First-principles data

formula & space group & case & functional & remark & calculated bandgap [eV] \\
\hline
Ga$_{8}$NP$_{7}$ & P$\bar{4}$m2 & at the lattice parameters of Al$_{8}$NP$_{7}$ & evGW0@r2SCAN & - & 1.38 \\
FrTl$_{2}$NbSe$_{4}$ & I$\bar{4}$2m & - & mBEEF & - & 2.61 \\
CuSn$_{2}$ & R$\bar{3}$m & at the lattice parameters of AuSn$_{2}$ & LDA+SOC & - & 0.00 \\
ordered PbCdS$_{1.5}$Te$_{0.5}$ & Pm & - & HSE06 & - & 1.74 \\
LaTiPt2Zn & I-4m2 & +0.75% biaxial strain in the (100) plane & HSE06 & - & 0.00 \\
LiVTe$_{2}$ & P6$_{3}$/mmc & biaxially strained by +1% in the (0001) plane & PBEsol & - & 0.30 \\
Cd$_{6}$Se$_{3}$TeS$_{2}$ & P31m & - & HISS & - & 2.16 \\
NbVRu & I4mm & - & HSE06 & - & 0.00 \\
TiAu$_{5}$ & Cmmm & at 5 gigapascals & HSEsol & - & 0.00 \\
Tl$_{3}$InF$_{4}$ & I4mm & - & HSE06 & - & 2.51 \\
InAl$_{2}$N$_{3}$ & P$\bar{3}$m1 & - & r²SCAN & - & 3.20 \\
CaZr$_{2}$Ir$_{2}$ & I4/mmm & - & HISS & - & 0.00 \\
ZrSiC$_{2}$ & P6$_{3}$mc & - & LDA & - & 0.79 \\
GdCo$_{2}$IrPt$_{2}$ & Imma & - & HSE06 & doubtful: the cell isn't fully relaxed & 0.00 \\
RbCsZn2As2 & P-3m1 & - & r2SCAN+D3(BJ) & - & 0.74 \\
CaGaPO & P3m1 & - & r²SCAN & - & 2.19 \\